Calculated properties

Q: What does r²SCAN give for ordered Cd0.25Zn0.75Se [P-43m]?
A: The one-dimensional √⟨u²⟩ for Zn at 0 K is 5.0 pm, the one-dimensional √⟨u²⟩ for Zn at 300 K is 11.8 pm, the one-dimensional √⟨u²⟩ for Se at 0 K is 4.3 pm, the one-dimensional √⟨u²⟩ for Se at 300 K is 10.1 pm, the one-dimensional √⟨u²⟩ for Cd at 0 K is 4.5 pm and the one-dimensional √⟨u²⟩ for Cd at 300 K is 12.3 pm.